Computed values

Calculations on the reaction Hf(C2H5)2* + F* + C2H6(g) → Hf(C2H5)3* + HF(g) at a top Hf atom (originally bonded to 6 F) on amorphous HfOF2 (1.39 nm² slab cell) with rev-vdW-DF2//r²SCAN+rVV10 (remark: not checked against measurements; one site of one small amorphous model) yield a reaction energy of the ligand's uptake of 2.72 eV.

With RPBE//rev-vdW-DF2, we obtain for the reaction CH3CH2OH* → CH2CH2OH* + H* on Ru(0001) precovered with 2.9 tmm per nm² (1.02 nm² cell, tmm: trimethylenemethane) an activation energy (Ea) relative to the adsorbed reactant state of 2.77 eV, a reverse activation energy relative to the separately adsorbed products of 0.80 eV and a transition-state energy referenced to the vapour-phase reactant of 2.86 eV.

With PW6B95-D3(BJ)//ωB97X-D3(BJ), we obtain for the vapor-phase protolysis CoCl2 + (CH3)3CNH2 -> Co((CH3)3CNH)Cl + HCl (remark: the same calculation in ωB97M-V missed its lab check on transition metals' reaction enthalpies) an enthalpy of reaction at 298 K of 76.6 kJ mol⁻¹.

Calculations on the Si_N-Mg_Si associate in β-N4Si3 (3-coordinate N site, mean N–Si bond length 1.74 Å, spin-only moments 1 μB (charge -2) and 0 μB (charge -3)) with DD-r²SCAN (remark: the pair isn't bound at some charges) yield a mass-weighted displacement ΔQ between charge states -2 and -3 of 2.52 amu^½ Å and a maximum atomic displacement between charge states -2 and -3 of 0.26 angstrom.

Calculations on a Zn atom (bonded to 4 O; 2.92 Å from the defect) at an O vacancy holding two H (charge 0; as two H on metals; the missing O was bonded to 3 In and 1 Zn; nearest metals In at 2.1 Å, In at 2.1 Å, Zn at 2.3 Å, In at 2.5 Å and Zn at 2.9 Å) in amorphous In-Ga-Zn oxide (In:Ga:Zn = 3:1:1) with LAK on r²SCAN geometries (remark: such values missed their lab check; a learned potential made the glass; the sign means little, as η is near 1) yield a ⁶⁷Zn quadrupole coupling constant (C_Q) of 20.1 MHz.

With RPBE//r²SCAN+rVV10, we obtain for the reaction N(g) → N(surface) on initially clean W(110) after adsorption of 4.7 N atoms per nm² (0.85 nm² slab cell) (remark: r2SCAN+rVV10 missed its lab check) an integral reaction energy at this coverage, averaged from zero coverage of -6.61 eV.

Calculations on the band of the O-H stretch of hydrogen-bonded OH bonded to Ru and Si (one mode per cell) at the reacting site after the step O-Ru(C5H5)(CO)2* + H2O → O-Ru(OH)(CO)2* + CpH (earlier: RuCpEt(CO)2 binds at O-H and loses Et as C2H6) on SiO2(101) (α-cristobalite, 4.9 single silanols/nm²) (1.6 nm² per periodic cell) with PBEsol (remark: such values missed their lab check in r2SCAN+rVV10; the product may have lower forms) yield an ω_harm of 3343 1/cm.

With LAK on r²SCAN+rVV10 geometries, we obtain for 2H-WS2 (P63/mmc) with Ru on 4.17% of the W sites (7.7×10²⁰ cm⁻³) (bulk layered crystal, periodic array of neutral dopants, at the undoped r2SCAN+rVV10 lattice, site symmetry mm2, no spin-orbit coupling) (remark: not checked against measurements; another form is close in energy, and other methods may prefer it; one dopant per cell can't show mixed charge states) a free carriers per dopant in the host bands of 0.00.

With HSE06 ΔSCF on r²SCAN geometries, we obtain for an O atom (of a hydroxyl; neighbours Ga at 1.99 Å (which has 4 O), In at 2.25 Å (5 O), In at 2.30 Å (6 O); H at 1.025 Å; 1.02 Å from the defect) at interstitial H (charge -1; as a hydroxyl; nearest metals In at 2.6 Å, In at 2.7 Å, Ga at 2.7 Å, In at 2.8 Å and In at 3.0 Å) in amorphous InGaZnO_x (In/Ga/Zn molar ratio 2/1/2) (remark: a learned potential made the glass; it may ionize in a larger cell; metals trap two of the electrons, and in HSE06 such forms are almost never as stable as charge +1; includes a lasting rearrangement of the glass; without the cell's charged background, about 0.2 eV higher per unit of positive charge) an O 1s core-level shift (CLS) from the mean O binding energy in the pristine film of 1.24 eV.

Calculations on an In atom (bonded to 6 O; 3.47 Å from the defect) at an O vacancy holding one H (charge +1; as H on metal; the missing O was bonded to 3 In and 1 Zn; nearest metals In at 2.3 Å, In at 2.4 Å, In at 2.4 Å, Zn at 2.7 Å and In at 2.9 Å) in amorphous InZnO_x (In/Zn = 2/1) with r²SCAN (remark: such values missed their lab check, which had only other elements; a learned potential made the glass; the structure isn't a minimum in HSE06; includes a lasting rearrangement of the glass) yield a QCC C_Q for In-115 of -193 MHz and a quadrupole asymmetry parameter η of 0.73.

Calculations on SiCl3I(ads) → SiCl2I(ads) + Cl(ads) on C54-TiSi2(131) (Si/Ti termination, a < b < c) with harmonic transition-state theory on r²SCAN+rVV10//rev-vdW-DF2 (remark: the same calculation in rev-vdW-DF2 missed its lab check on barriers; an adsorbate has partly split; it probably has a faster way to split; further bonds break past the saddle) yield a log10 k_fwd (s⁻¹) at 200 °C of 11.3, a log10 k_fwd (s⁻¹) at 300 °C of 11.5 and a log10 k_fwd (s⁻¹) at 400 °C of 11.6.

With r²SCAN, we obtain for Mg_Si in C2SiTi3 (P63/mmc) (remark: not checked against measurements) a solution energy of Mg relative to bulk Mg and bulk Si of 1.37 eV.

With r²SCAN, we obtain for Na_Ti in Ti (P63/mmc) a Na site moment, m(Na) of 0 μB, a trace of the relaxation volume tensor of 5.2 Å3 and a shortest Na-Ti interatomic distance of 2.94 angstrom.

With RPBE on r²SCAN+rVV10 geometries, we obtain for a ferroelectric o-phase (Pca21) Hf0.5Zr0.5O2 (001) layer between two grounded W (110) contacts (8 cation planes thick, ordered alloy, bcc W strained to fit the film, abrupt single-domain model, polarization counted from cubic fluorite, polarized from bottom to top, with one added O atom in the top electrode, one per 79 Å², neutral cell) (remark: not checked against measurements) a formation energy of the inserted oxygen atom relative to O2 at 0 K, uncorrected of -0.57 eV.

Calculations on B-site Zn in zirconium diboride (P6/mmm) (Δμi ≤ 0 and vacancy E_f ≥ 0 as the only bounds on the rich limits, no limits from other compounds) with RPBE on r²SCAN geometries (remark: not checked against measurements; may not be converged with the cell's size) yield a dissolution energy of Zn from bulk Zn (Zr-rich) of 1.47 eV and a dissolution energy of Zn from bulk Zn (B-rich) of 2.97 eV.

With r²SCAN, we obtain for the Si_In-F_O associate in cubic In2O3 (charge +2, C1 symmetry, local vibrational mode: the highest of 5, mainly a stretch of O-Si) (remark: its lab check passed, but had no case like this) a harmonic vibrational wavenumber of 803 1/cm, a harmonic wavenumber for ²⁸Si → ³⁰Si isotopic substitution at the Si atom of the defect of 794 1/cm and a ¹⁸O-labelled mode wavenumber in the harmonic approximation (label replacing one ¹⁶O at 1.67 Å from the Si of the defect) of 779 1/cm.

With RPBE, we obtain for Mg at the coincidence boundary between W (001) and TiN (001) (area per solute 0.80 nm², supercell with 8:9 surface cells, rotation angle 45°, in-plane strains in TiN of -0.2% and -0.2%) (remark: not checked against measurements; an idealized interface, with no sites tried inside the TiN) an E_seg at the most favorable segregation site, relative to a substitutional site in bulk W (negative if bound) of -1.29 eV.

Calculations on cubic BN (F-43m) doped with Cd on 3.12% of the B sites (2.7×10²¹ cm⁻³) (periodic dopants in charge state q = 0, undoped lattice parameters from r2SCAN, w/o SOC) with HSE06 on r²SCAN geometries (remark: not checked against measurements; the valence band edge is ill-defined) yield a calculated mean height above the valence band edge of the majority-spin impurity band in the forbidden gap of 0.32 eV, a calculated lowest energy of the dopant-induced majority-spin band in the gap, referenced to the top of the valence band of 0.21 eV, a calculated majority-spin in-gap impurity band maximum above the valence band edge of 0.51 eV, a majority-spin in-gap impurity band (IB) filling factor of 100 %, a Cd contribution to the majority-spin impurity band in the band gap of 18 % and a contribution from the neighbours of Cd to the impurity band in the band gap (majority spin) of 39 %.

Calculations on the Mg_Ga-Be_Ga associate in wurtzite GaN (charge -1, spin 1/2, about C1 symmetry, nucleus: Ga with 4 N at 1.94 to 1.96 Å, 1.96 Å from the atom with the most spin) with PBEsol on HSE06 geometries yield a ⁶⁹Ga nuclear quadrupole coupling eQV_zz/h of 5.51 MHz and a site spin magnetisation (Voronoi-cell integration) of -0.002 electrons.

With PBEsol on r²SCAN+rVV10 geometries, we obtain for a ferroelectric o-phase (Pca21) ZrO2 (111) layer between two grounded Ru (0001) contacts (6 cation planes thick, hcp Ru strained to fit the film, abrupt single-domain model, polarization counted from cubic fluorite, polarized from bottom to top, with one O vacancy just under cation plane 2 from the bottom (by its place in the cubic fluorite), on a site that is fourfold in the bulk, one per 46 Å², neutral cell) (remark: not checked against measurements; includes a local reversal of the film's polarization; the defect may be spread over several sites) a vacancy formation energy E_f (O2 reference at 0 K, no correction) of 5.03 eV.

Calculations on the reaction H(g) + SiH3* → SiH2* + H2(g) (abstraction by a radical) at a surface C atom on otherwise hydrogen-terminated diamond(110) (neighbouring C capped by H, 1.07 nm² simulation cell) with ωB97M-V//r²SCAN+rVV10 with a CCSD(T) cluster correction (remark: r2SCAN+rVV10 missed its lab check on barriers; no saddle was found) yield an overall activation energy, largest rise from any state to a later one, with desorption included of 0.08 eV.

Calculations on the Si_Hf-Si_Hf associate in o-HfO2 (Pca21) (charge -1, spin 1/2, about C1 symmetry, nucleus: O with 2 Si at 1.69 to 1.81 Å and 1 Hf at 2.53 Å, 1.69 Å from the atom with the most spin) with HSE06 (remark: this charge is never the stable one; the electron may be partly the host's own) yield an isotropic hyperfine interaction with the oxygen-17 nucleus of -82.7 MHz, an electron–nuclear dipolar coupling constant T for ¹⁷O (A∥ = A_iso + 2T) of -7.98 MHz, a site spin magnetisation (Voronoi-cell integration) of 0.054 electrons, a PAW-sphere s spin population of the atom of 0.009 electrons and a PAW-sphere p spin population of the atom of 0.034 electrons.

Calculations on a C atom (bonded to O and 2 C, and to Ir of the surface; C-O 1.40 Å, C-C 1.44 to 1.50 Å, C-surface Ir 2.19 Å) of intact adsorbed Ir(acac)3 on bare Ir(111) (coverage 0.63 per nm²) with PBEsol ΔSCF on r²SCAN+rVV10 geometries (remark: its lab check passed, but had no case like this) yield a binding energy of the C 1s photoemission line (zero at the Fermi level, calibrated using one measured line) of 285.86 eV.

With optB88-vdW//rev-vdW-DF2, we obtain for the reaction Rh(cod)* + O* → Rh(cyclo[CCH2CH2CHCHCH2CH2CH])* + OH* on Rh(100) (cod: 1,5-cyclooctadiene) (remark: the same calculation in rev-vdW-DF2 missed its lab check) a barrier height from the separately adsorbed reactants of 0.85 eV.